Calculations on LiCoF₄ [P2₁/c, no. 14] (uniaxial strain ε = +2% along [010]) with DFT-PBE yield a computed smallest direct gap of 0.393 eV.
With DFT-PBE, we obtain for Ta₃Nb₄TiC₄ [P3m1, no. 156] a computed band gap of 0.00 eV.